Calculated properties

r2SCAN meta-GGA gives SnAl4O8 [C2/m, no. 12] a mean electron mass of 0.43 m_e.